C2H7N3O2 (space group P-1), at 2 GPa
functional: MS1
hole effective mass (harmonic mean over directions): 3.113 m0

BaCa2MgSi2O8 (space group #164)
functional: PBEsol
remark: doubtful
hole effective mass (harmonic mean over directions): 1.804 m0

Li2SnGeTe4 (space group #8)
functional: PBEsol
hole effective mass (harmonic mean over directions): 0.409 m0

CdCr2GeO6 (space group #146)
functional: PBEsol
remark: doubtful
hole effective mass (harmonic mean over directions): 2.999 m0

FeOCl (ferric oxychloride) (space group #13), in the FeOBr lattice
functional: rVV10
remark: doubtful: the gap is so narrow that the bands may be inverted
hole effective mass (harmonic mean over directions): 1.035 m0

In3AlGaP2As3 (space group Pm), -2.4% uniaxial strain along [001], other dimensions held
functional: r2SCAN
hole effective mass (harmonic mean over directions): 0.167 m0
strain energy: 6.007 meV per atom
uniaxial stress (tension positive): -3.280 GPa

Sr2CdAsSb (space group #36)
functional: r2SCAN
hole effective mass (harmonic mean over directions): 0.368 m0

NaAgI6 (space group #2)
functional: r2SCAN
remark: doubtful
hole effective mass (harmonic mean over directions): 0.957 m0